Simulation summary

The complex formed by lithium on the gallium site and tin on the gallium site in hexagonal gallium nitride was studied in HSE06 hybrid DFT, where its transition level above valence band (+1/0) equals 0.27 eV, its transition level below conduction band (+1/0) equals 2.93 eV, its transition level above valence band (0/-1) equals 0.81 eV and its transition level below conduction band (0/-1) equals 2.38 eV.
Within r2SCAN+rVV10, the (110) surface plane of In2Se5 in I4/m (top layer half a plane of Se, then Se and In2Se2) is found to have a filled surface states above valence top of 0.24 eV and a tensile surface stress averaged over directions of 0.0 N/m.
Within r2SCAN with HSE06 band edges, beryllium on the boron site in beta-boron oxide is found to have a unpaired electrons (charge 0) of 1 and a unpaired electrons (charge -1) of 0.00.
Within r2SCAN with HSE06 band edges, a germanium-on-magnesium antisite in clinopyroxene magnesium metagermanate (Wyck. 4e, frac. coords [0, 0.09, 0.25]) (remark: further charges may be stable) is found to have an emission width at 300 K (hole capture at charge 0) of 0.71 eV.
The (210) surface plane of B1 rubidium fluoride (top layer RbF, then RbF) was studied in r2SCAN meta-GGA, where its surface energy equals 0.31 J/m2.
Within r2SCAN meta-GGA, a random solid solution of La2Sn0.7Zr1.3O7 in Fd-3m is found to have a mixing energy of 1.5 meV/atom, an interaction parameter of 0.037 eV per shared site, a density of 6.26 g/cm³ and a volume above Vegard's law of 0.1 %.
A random alloy of Bi2Te2Se0.467S0.533 in R-3m was studied in HSE06 hybrid DFT, where its calculated gap bowing equals 0.10 eV.
Within r2SCAN meta-GGA, the (0001) surface plane of YAgSn in P63mc (top layer Ag, then Sn and, on the other side, top layer Y, then Sn) is found to have a mean surface energy of 1.36 J/m² and a mean tensile surface stress averaged over directions of 0.3 N/m.
Ba2PdAl in R3m was studied in r2SCAN+rVV10, where its nearest neighbours (Pd–Al) equals 2.58 Å, its nearest neighbours (Ba–Al) equals 3.43 Å and its nearest neighbours (Ba–Pd) equals 3.44 Å.
Within r2SCAN meta-GGA, a neutral Co vacancy in C14 MgCo2 in P63/mmc (site 2a at 0 0 0, Co-rich) is found to have a formation energy of 1.27 eV.
Within r2SCAN meta-GGA, the (100) surface plane of TmNiBi in F-43m (top layer half a plane of Ni, then TmBi) (remark: 4f levels left out) is found to have a tensile surface stress averaged over directions of 0.1 N/m.
A copper-on-potassium antisite in KCu4AsS4 in P21 was studied in r2SCAN with HSE06 band edges (remark: further charges may be stable), where its emission width at 300 K (hole capture at charge -2) equals 0.30 eV.
The (0001) surface plane of Sc3IrZn3Ge2 in P-62m (top layer Sc3Ir, then Zn3Ge2 and, on the other side, top layer Zn3Ge2, then Sc3Ir) was studied in r2SCAN meta-GGA, where its mean surface energy equals 1.88 J/m² and its mean tensile surface stress averaged over directions equals 0.6 N/m.
Within r2SCAN meta-GGA, the (100) surface plane of iron distannide in I4/mcm (top layer Sn, then Fe) is found to have a surface energy of 0.97 J/m2.
Within r2SCAN meta-GGA, the (110) surface plane of LaY7O12 in C2/c (top layer YO2, then Y2O2, YO2 and O, from the bulk band edges) is found to have an electron affinity of 0.47 eV.
Within r2SCAN with HSE06 band edges, praseodymium on the cadmium site in Cd3ZnS4 in P-43m (defect formation energy minimized over growth conditions) is found to have a formation energy with Fermi level in mid gap of 0.59 eV.